Simulation summary

Calculations on gallium at the zirconium position (GaZr) in monoclinic ZrO₂ [P2₁/c] (spin-polarized, total moment 1 μB at charge state 0 and 0 μB at charge state -1) with r2SCAN (remark: the same atoms are lower as another defect; from an extrapolated curve; such values missed their lab check) yield an E_rel (q = 0, from the q = -1 geometry) of 0.78 eV and a Huang–Rhys factor in charge state 0, starting from the geometry of charge state -1 of 24.